First-principles data

Compound	Symmetry	Functional	Result
Pt2AgCu5	P4/mmm	LDA (VWN)	average DOS within approximately ±0.2 eV of the Fermi level 0.411 states/eV per atom
Mg4LaY	F-43m	r²SCAN+SOC	ΔH$_f$ -0.13 eV per atom
ordered Hf$_{0.5}$Ti$_{0.5}$Al	Cmmm	rMS-RPBEl	volume 17.6 Å³ per atom
TiPd2Sn	I4/mmm	r2SCAN	average DOS within approximately ±0.2 eV of the Fermi level 0.496 states/eV per atom; average v$_F$ 3.203 10⁵ m/s; G$_{VRH}$ 27.75 GPa; E$_{VRH}$ 78.73 GPa; C$_{11}$ 220.3 GPa; C$_{12}$ 102.9 GPa